Within r2SCAN+rVV10, the Zr (0001) (P6<sub>3</sub>/mmc)/SiGe (110) (F-43m) interface (remark: this method failed a lab check: work of separation) is found to have an ideal work of separation of 3.27 J/m².